Calculated properties

We ran r²SCAN ΔSCF on r²SCAN+rVV10 geometries on a C atom (bonded to 3 H and N; one of 9 alike) of intact adsorbed Ta(NMe2)5 on bare Rh(111) (coverage 1.01 per nm²) (remark: not checked against measurements; at best metastable, as a reacted form is lower; the hole is probably overscreened in this small cell; a charge-transfer final state, so the main line may lie higher) and found that its ΔE_B(C 1s) relative to C bound to 3 H and N in PDMAT vapor, vacuum-referenced by adding the adsorbate-free surface's work function is 0.18 eV and its final-state (screening) part of the C 1s shift (relative to C bonded to 3 H and N in gaseous Ta(NMe2)5, after adding the adsorbate-free surface's work function) is -1.60 eV.

We ran HSE06 on r²SCAN geometries on an O atom (bonded to 1 Ga and 2 Zn at 1.83 to 1.94 Å) in amorphous In-Ga-Zn-O (In:Ga:Zn = 1:3:6) (defect-free, quenched sample 3) (remark: such values missed their lab check; a learned potential made the glass) and found that its NQCC C_Q for ¹⁷O is 5.48 MHz.

We ran hybrid DFT (HSE06) on interstitial H near the interface of Al2O3 on As-terminated In0.5Ga0.5As(001) (1.6 Å into the In0.5Ga0.5As from interface 2, the lower As-terminated (001) face of In0.5Ga0.5As against Al2O3, bonded to 1 As at charge +1, bonded to 1 As at charge -1) (remark: one site in one model) and found that its total spin moment in charge state +1 is 0.00 μB, its shortest bond length of the H atom, to As, charge state +1 is 1.512 Å and its IAO-based partial atomic charge on H at total charge +1 is 0.01 e.

We ran r²SCAN+rVV10 on CF2/diamond(100)-(2×1) with one H on every dimer atom (coverage 0.99 per nm², intact) and found that its minimum nonbonded C(ads)···H(surf) distance is 2.28 Å and its largest change in C–F bond distance upon adsorption is 0.003 Å.

We ran a collision-limit estimate on CCSD(T)//PBE0-D3(BJ) on the gas-phase reaction Hf(vinyl)(OMe)3 → Hf(OMe)3 + vinyl (remark: not checked against measurements) and found that its upper-bound log10 k(p→∞) at 200 °C, with k in s⁻¹ is -18.6, its upper-bound log10 k(p→∞) at 300 °C, with k in s⁻¹ is -11.8 and its upper-bound log10 k(p→∞) at 400 °C, with k in s⁻¹ is -6.9.

We ran DFT (r2SCAN) on a carbon–silicon divacancy (V_C–V_Si) in 4H-silicon carbide (on the quasi-cubic site of C and the quasi-cubic site of Si, net spin 1 μB at charge -1 and 0 μB at charge -2, in a metastable form at charge -2) (remark: such barriers missed their lab check, and real ones can be far lower) and found that its electron capture barrier E_b (classical, CCD, initial charge state q = -1) is 0.08 eV and its ΔE_b for e⁻ capture (Marcus), initial charge state -1 is 0.11 eV.

We ran ωB97M-V/SMD//B3LYP-D4 on HCl attack on a GeF3-OSiH3 cluster representing oxidized SiGe with Ge–O bond rupture in aqueous medium (3 further explicit waters, etchant at 1 mol/L, its parts already together, associative path) (remark: this method missed its lab check) and found that its electronic energy of TS4 (H transfer) relative to the separated reactants is -85.8 kJ/mol, its IM4 adduct electronic energy relative to the sum of the isolated reactant energies is -85.0 kJ/mol, its E_el(TS5, Ge–O cleavage) − E_el(separated reactants) is -64.8 kJ/mol and its ΔE_el(separated reactants → product complex) is -104.5 kJ/mol.

We ran ωB97X-D3(BJ) on gaseous ZnCl2(NH3)⁻ (doublet, anion of: amminedichlorozinc) and found that its zero-point energy is 1.067 eV, its ω_min (harmonic) is 87 cm^-1 and its highest harmonic vibrational frequency is 3662 cm^-1.

When the reaction C3H9Si* + H2O → C3H10OSi + H* at a full inhibitor layer of (diethylamino)trimethylsilane (bound by SiMe3(NEt2) + H* → SiC3H9* + C4H11N; 2.5 per nm²) on amorphous HfO2 with 6.7 OH/nm² (1.19 nm² cell) is calculated with HSE06-D3(BJ)//r²SCAN+rVV10 (remark: r2SCAN+rVV10 missed its lab check on layers' densities and losses; one patch of a glass that a learned potential made), the barrier height measured from the adsorbed state is 2.02 eV, the energy of the transition state with respect to the separated reactants is 1.24 eV, the reaction energy from the separated reactants to the adsorbed products is -0.33 eV, the reaction energy including product desorption, relative to the separated reactants is 0.56 eV and the byproduct desorption energy, E_des is 0.89 eV.

We ran ωB97M-V//r²SCAN+rVV10 on atomic N adsorbed on α-cristobalite SiO2(101) with 4.9 F per nm² (coverage 0.61 per nm², reacted: NO (with O from the surface, on Si)) (remark: not checked against measurements; other products may be lower) and found that its reaction energy for chemisorption from the gas, with reaction at the surface (negative = exothermic) is -0.58 eV.

When gallium-doped zinc blende Al0.75Sc0.25N, 8.33 at.% on the cation sublattice (stress-free, one quasi-random Al32Sc12Ga4N48 cell) is calculated with r²SCAN+rVV10, the a is 4.500 Å.

When H3O⁺-assisted hydrolytic B–F bond scission in aqueous [B(OH)2F–F]⁻ (3 further explicit waters, etchant at 1 mol/L, dissociative path) is calculated with ωB97M-V/C-PCM//B3LYP-D4 (remark: this method missed its lab check; the change with temperature is unreliable), the log10 of the Eyring rate constant per bond (s⁻¹) at 80 °C and 1 M etchant is 5.5 and the log10 of the Eyring rate constant per bond (s⁻¹) at 160 °C and 1 M etchant is 6.3.